Simulation summary

Calculations on the recoil ejection of P from the surface of pristine GaP(110) (single recoil event of 11.29 eV, P knocked outward at 0° to the surface normal, starting 2.13 Å below the highest atom, 4 P-Ga bonds to the substrate, 1.25 nm² supercell at 0 K) with r²SCAN molecular dynamics yield a restoring force on the phosphorus atom at t = 6.54 fs of 4.22 eV/Å, a restoring force on the phosphorus atom at t = 13.72 fs of 4.68 eV/Å, a restoring force on the phosphorus atom at t = 21.58 fs of 3.15 eV/Å, a restoring force on the phosphorus atom at t = 30 fs of 2.08 eV/Å, a restoring force on the phosphorus atom at t = 41.14 fs of 1.79 eV/Å and a restoring force on the phosphorus atom at t = 52.16 fs of 0.28 eV/Å.